Computed values

When the band of the antisymmetric C-H stretch of CH3 bonded to C (2 modes per cell) at the reacting site before the step O-Hf(NEtMe)(OH)2* + H2O → O-Hf(OH)3* + HNEtMe (earlier: Hf(NEtMe)4 binds at O-H and loses NEtMe as HNEtMe, then H2O replaces the grafted group's NEtMe with OH, releasing HNEtMe (twice)) on OH-terminated α-cristobalite SiO2(101) with 4.9 single Si-OH groups per nm² (1.6 nm² cell) is calculated with DFT (PBEsol) (remark: such values missed their lab check in r2SCAN+rVV10), the harmonic vibrational frequency (intensity-weighted average) is 3034 1/cm.